Simulation summary

The (010) face of SnGe2Te3 (Cm, No. 8) (6.4 Å thick film) was studied in HSE03, where its electron affinity (EA) equals 4.1 eV.

Measurements on InAs (zincblende, F-43m) find an electron affinity of 4.92 eV (298 K). The (10-10) face of 2H-indium arsenide (7.5 Å thick film) was studied in HSE06, where its electron affinity (EA) equals 3.9 eV.

Within PBE0@PBE, the (11-20) surface of InYAl2N4 (P3m1) (8.5 Å film) is found to have an electron affinity (EA) of 2.5 eV.

A sheet of BaSnPCl was studied in HSE06 (remark: doubtful), where its electron affinity (EA) equals 3.4 eV.

Experiment gives BN (cubic, F-43m) an electron affinity of -0.3 eV. A sheet of BN (P-6m2) (1 layer) was studied in optB88-vdW, where its electron affinity (EA) equals 1.8 eV.

A sheet of SnBiSbTe4 (R3m) (1 layer) was studied in PBE (remark: doubtful), where its electron affinity (EA) equals 4.3 eV.

The (010) face of MgLa2TiO6 (P2_1/c, No. 14) (5.7 Å thick film) was studied in LDA, where its electron affinity (EA) equals 2.3 eV.

Within AM05, the (101) face of KInTe2 (I4/mcm, No. 140) (8.5 Å thick film) is found to have an electron affinity (EA) of 3.2 eV.